With harmonic transition-state theory on rev-vdW-DF2, we obtain for the reaction Ru(C2H5)Cp(CO)* → RuCp(CO)* + C2H5* on Ru(10-11) (remark: this method missed its lab check on barriers; a bond is so stretched that an adsorbate may be little more than its pieces; the barrier may be far too high, as the path may not begin at the reactant's lowest pose; the path may not begin at the reactant's pose) a log10 of the forward rate constant in s⁻¹ (200 °C) of 2.2, a log10 of the forward rate constant in s⁻¹ (300 °C) of 3.9 and a log10 of the forward rate constant in s⁻¹ (400 °C) of 5.0.
With harmonic transition-state theory on rev-vdW-DF2, we obtain for the loss of one H atom from adsorbed HCOOH to the Rh(111) surface, leaving HCOO* and H* (remark: this method missed its lab check on barriers) a log10 of the forward rate constant in s⁻¹ (200 °C) of 10.5, a log10 of the forward rate constant in s⁻¹ (300 °C) of 11.0, a log10 of the forward rate constant in s⁻¹ (400 °C) of 11.3, a log10 of the backward rate constant in s⁻¹ (300 °C, per site at unit coverages) of 5.4 and a log10 of the reaction probability per collision from the gas (300 °C) of -0.1.
Calculations on the reaction between adsorbed CpTiCl3 and adsorbed AlCl3 to form adsorbed CpTiCl2 and AlCl4 on γ-TiAl(110) with Al termination with harmonic transition-state theory on r2SCAN+rVV10//rev-vdW-DF2 (remark: the same calculation in rev-vdW-DF2 missed its lab check on barriers; the energy of spin polarization is rev-vdW-DF2's; DFT didn't follow the whole path; the slab's lower magnetic state isn't used; further bonds break past the saddle) yield a log10 of the forward rate constant in s⁻¹ (200 °C, per site at unit coverages) of 9.2, a log10 of the forward rate constant in s⁻¹ (300 °C, per site at unit coverages) of 9.5, a log10 of the forward rate constant in s⁻¹ (400 °C, per site at unit coverages) of 9.7 and a log10 of the backward rate constant in s⁻¹ (300 °C, per site at unit coverages) of 5.1.
Calculations on the reaction SiHCl3* → SiCl3* + H* on Mo(321) with harmonic transition-state theory on RPBE//rev-vdW-DF2 (remark: the path may rise further; it probably has a faster way to split; only an estimate, as no saddle converged; further bonds break past the saddle) yield a log10 of the forward rate constant in s⁻¹ (200 °C) of 10.3, a log10 of the forward rate constant in s⁻¹ (300 °C) of 10.6, a log10 of the forward rate constant in s⁻¹ (400 °C) of 10.8, a log10 of the backward rate constant in s⁻¹ (300 °C, per site at unit coverages) of 1.7 and a log10 of the reaction probability per collision from the gas (300 °C) of -6.3.
With harmonic transition-state theory on optB88-vdW//rev-vdW-DF2, we obtain for *SiCl2CH2CHCH2 → *CH2CHCH2 + *SiCl2 on the Si-terminated (111) facet of CoSi2 (remark: the same calculation in rev-vdW-DF2 missed its lab check on barriers) a log10 of the forward rate constant in s⁻¹ (200 °C) of 9.0, a log10 of the forward rate constant in s⁻¹ (300 °C) of 9.9, a log10 of the forward rate constant in s⁻¹ (400 °C) of 10.5 and a log10 of the backward rate constant in s⁻¹ (300 °C, per site at unit coverages) of 11.2.
Calculations on the reaction C2H5* → CH3* + CH2* on Ni(111) with harmonic transition-state theory on r2SCAN+rVV10//rev-vdW-DF2 (remark: the same calculation in rev-vdW-DF2 missed its lab check on barriers) yield a log10 of the forward rate constant in s⁻¹ (200 °C) of 2.6, a log10 of the forward rate constant in s⁻¹ (300 °C) of 4.5, a log10 of the forward rate constant in s⁻¹ (400 °C) of 5.9 and a log10 of the backward rate constant in s⁻¹ (300 °C, per site at unit coverages) of 4.0.
Calculations on the TaBr5 + AlI3 → AlBrI3 + TaBr4 reaction with all species adsorbed on Al-terminated Al3Ta(110) with harmonic transition-state theory on optB88-vdW//rev-vdW-DF2 (remark: the same calculation in rev-vdW-DF2 missed its lab check on barriers; further bonds break past the saddle) yield a log10 of the forward rate constant in s⁻¹ (200 °C, per site at unit coverages) of 5.1, a log10 of the forward rate constant in s⁻¹ (300 °C, per site at unit coverages) of 6.4 and a log10 of the forward rate constant in s⁻¹ (400 °C, per site at unit coverages) of 7.3.
With harmonic transition-state theory on RPBE//rev-vdW-DF2, we obtain for the reaction Mo((CH3)3CNH)(NH3)* → Mo((CH3)3CNH2)(NH2)* on Mo/N-terminated β-Mo2N(001) (remark: the program warned about an electronic state; further bonds break past the saddle) a log10 of the forward rate constant in s⁻¹ (200 °C) of 1.2, a log10 of the forward rate constant in s⁻¹ (300 °C) of 3.2, a log10 of the forward rate constant in s⁻¹ (400 °C) of 4.6 and a log10 of the backward rate constant in s⁻¹ (300 °C) of 0.0.
With harmonic transition-state theory on RPBE//rev-vdW-DF2, we obtain for conversion of the ring species cyclo[CH2CH2CH2CH2CH2CH2]* to cyclo[CH2CH2CH2CH2CH2CH]* with release of H* onto W(110) (remark: the reactant is unbound in this method, so this means little) a log10 of the forward rate constant in s⁻¹ (200 °C) of 3.9, a log10 of the forward rate constant in s⁻¹ (300 °C) of 5.4 and a log10 of the forward rate constant in s⁻¹ (400 °C) of 6.5.
Calculations on CF* → C* + F* on Ir(211) with harmonic transition-state theory on rev-vdW-DF2 (remark: this method missed its lab check on barriers) yield a log10 of the forward rate constant in s⁻¹ (200 °C) of 2.5, a log10 of the forward rate constant in s⁻¹ (300 °C) of 4.4, a log10 of the forward rate constant in s⁻¹ (400 °C) of 5.7 and a log10 of the backward rate constant in s⁻¹ (300 °C, per site at unit coverages) of 2.6.
With harmonic transition-state theory on RPBE//rev-vdW-DF2, we obtain for CH3CCH2N(CH3)CH3(ads) → N(CH3)2(ads) + CH3CCH2(ads) on mixed-terminated (Ni/Si) NiSi(111) a log10 of the forward rate constant in s⁻¹ (200 °C) of 6.0, a log10 of the forward rate constant in s⁻¹ (300 °C) of 7.5, a log10 of the forward rate constant in s⁻¹ (400 °C) of 8.6 and a log10 of the backward rate constant in s⁻¹ (300 °C, per site at unit coverages) of -6.7.
With harmonic transition-state theory on r2SCAN+rVV10//rev-vdW-DF2, we obtain for the elementary step CHCHCHCH* → CHCHCCH* + H* on Si-terminated MoSi2(10-11) (hexagonal phase) (remark: the same calculation in rev-vdW-DF2 missed its lab check on barriers) a log10 of the forward rate constant in s⁻¹ (200 °C) of 6.3, a log10 of the forward rate constant in s⁻¹ (300 °C) of 7.6, a log10 of the forward rate constant in s⁻¹ (400 °C) of 8.4 and a log10 of the backward rate constant in s⁻¹ (300 °C, per site at unit coverages) of 2.6.
With harmonic transition-state theory on rev-vdW-DF2, we obtain for the reaction CH2NC* → CHNC* + H* on Si-terminated IrSi(011) (axes b < a < c) (remark: this method missed its lab check on barriers) a log10 of the forward rate constant in s⁻¹ (200 °C) of 3.6, a log10 of the forward rate constant in s⁻¹ (300 °C) of 5.2, a log10 of the forward rate constant in s⁻¹ (400 °C) of 6.3 and a log10 of the backward rate constant in s⁻¹ (300 °C, per site at unit coverages) of 9.1.
With harmonic transition-state theory on optB88-vdW//rev-vdW-DF2, we obtain for the loss of one H atom from adsorbed CH3N(CH)CH3 to the Cu(111) surface, leaving CH3N(CH)CH2* and H* (remark: the same calculation in rev-vdW-DF2 missed its lab check on barriers) a log10 of the forward rate constant in s⁻¹ (200 °C) of 2.1, a log10 of the forward rate constant in s⁻¹ (300 °C) of 3.8, a log10 of the forward rate constant in s⁻¹ (400 °C) of 5.0 and a log10 of the backward rate constant in s⁻¹ (300 °C, per site at unit coverages) of 8.3.
With harmonic transition-state theory on optB88-vdW//rev-vdW-DF2, we obtain for CH3CH2CH2CH(a) → CH3CH2CH2C(a) + H(a) on NiAl(110)-Al/Ni (remark: the same calculation in rev-vdW-DF2 missed its lab check on barriers) a log10 of the forward rate constant in s⁻¹ (200 °C) of 10.1, a log10 of the forward rate constant in s⁻¹ (300 °C) of 10.7, a log10 of the forward rate constant in s⁻¹ (400 °C) of 11.2 and a log10 of the backward rate constant in s⁻¹ (300 °C, per site at unit coverages) of 7.3.
With harmonic transition-state theory on rev-vdW-DF2, we obtain for the surface step AlH2(N(CH3)2)* → AlH(N(CH3)2)* + H* on the Al-terminated Al3Ti(110) surface (remark: this method missed its lab check on barriers) a log10 of the forward rate constant in s⁻¹ (200 °C) of 9.6, a log10 of the forward rate constant in s⁻¹ (300 °C) of 10.3, a log10 of the forward rate constant in s⁻¹ (400 °C) of 10.8, a log10 of the backward rate constant in s⁻¹ (300 °C, per site at unit coverages) of 10.3 and a log10 of the reaction probability per collision from the gas (300 °C) of 0.0.